At the HSE06 on r2SCAN geometries level, an H atom (neighbours Ga at 1.66 Å (which has 4 O), In at 2.31 Å (4 O); nearest O at 2.62 and 2.62 Å) at an O vacancy holding one H (charge +1; as H on metal; the missing O was bonded to 2 In and 1 Ga; nearest metals Ga at 1.9 Å, In at 2.3 Å, In at 2.6 Å, Zn at 2.8 Å and In at 3.1 Å) in a-InGaZnO₄ (cooling rate 270 K/ps) (remark: such values missed their lab check, which had only other elements; a learned potential made the glass) shows a C_Q(²H) of 0.057 MHz and a η (EFG) of 0.14.

According to r2SCAN on r2SCAN+rVV10 geometries, an isolated slab with 3 metal-atom layers built from bulk ferroelectric Pca21 Hf₀.₅Zr₀.₅O₂ in the (110) orientation (polar axis c, Hf and Zr in alternate planes, bare) (remark: not checked against measurements) has a bulk energy of the parent phase with respect to monoclinic P21/c bulk of 55.3 meV per cation.

According to r2SCAN+rVV10, an isolated slab with 6 metal-atom layers built from bulk ferroelectric Pca21 Hf₀.₅Zr₀.₅O₂ in the (100) orientation (polar axis c, Hf and Zr in alternate planes, 1×2 cell, bare, doped with 2 Y for Hf and 1 O vacancy per 51 Å² cell, dopants in the middle layers) (remark: not checked against measurements; the doped film is only metastable; its sign can depend on which middle layer the dopants took) has a vacuum-level shift on doping at the face where the level was initially higher minus that at the face where it was initially lower of -0.44 eV.

According to PBE0-D3(BJ), the gas-phase reaction GaMe2(OEt) → GaMe2(OH) + C2H4 has a transition-state imaginary wavenumber (magnitude) of 1585 cm^-1, a dTS(C-H), breaking bond of 1.552 Å, a dTS(O-C), breaking bond of 1.701 Å and an O-H distance of the forming bond at the TS of 1.145 Å.

At the HSE06 hybrid DFT level, an O atom (bonded to 2 Si at 1.60 Å with an angle of 134°; 3.0 Å from the defect's centre; 5.2 Å into the amorphous SiO2 from the interface) at interstitial H (charge -1; 6.0 Å into the amorphous SiO2 from the interface) in a stack of Si(111)–SiO₂ interface (remark: one small model of the interface) shows an IAO-derived net atomic charge q(O) in the ground state of -0.92 e.

According to DFT (PBEsol), an ordered alloy with Sc substituting for 1 of 2 Ga atoms in GaN (space group P6₃mc) (wurtzite structure, neutral GaScN2 cell of symmetry P3m1, Sc fills whole (0001) planes, in tension along [0001], other stresses relaxed) has a σ_true at 15% tensile strain of 24.4 GPa, a σ_true at 17.5% tensile strain of 26.5 GPa, a σ_true at 20% tensile strain of 27.0 GPa, a σ_true at 21.2% tensile strain of 26.6 GPa and a σ_true at 22.5% tensile strain of 25.9 GPa.

At the r2SCAN meta-GGA level, an In atom (neighbours O at 2.09, 2.17, 2.25 and 2.31 Å; H at 2.09 Å; nearest metal In at 2.94 Å; 1.97 Å from the defect) with the most spin in its sphere at an O vacancy holding one H (charge 0; as H on metal; the missing O was bonded to 3 In and 1 Ga; nearest metals In at 2.0 Å, Ga at 2.1 Å, In at 2.2 Å, In at 2.3 Å and Zn at 3.2 Å) in amorphous In-Ga-Zn oxide (In:Ga:Zn = 3:1:2) (remark: a learned potential made the glass; it may ionize in a larger cell; this form is never the stable one in HSE06) shows an atomic s spin population ρs in the PAW sphere of 0.074 electrons, a np↑ − np↓ within the atomic PAW sphere of 0.051 electrons and a net spin of d character in the atom's projector augmented-wave sphere of 0.010 electrons.

At the ωB97X-D3(BJ) level, the gas-phase reaction HF + SiH3OSiOSiH3 → SiHF(OSiH3)2 (second reactant: a molecular model of a twofold Si, which is a silylene; surface modeled: silica) shows a H···F separation in the product after cleavage of this bond of 2.48 Å, a Mayer bond order (MBO) of the cleaved H–F bond in the product of 0.00, a r(H–Si) for the bond formed in the product of 1.47 Å, a H-Si Mayer BO (bond formed, product) of 0.97, a r(Si–F) for the bond formed in the product of 1.60 Å and a Si-F Mayer BO (bond formed, product) of 1.13.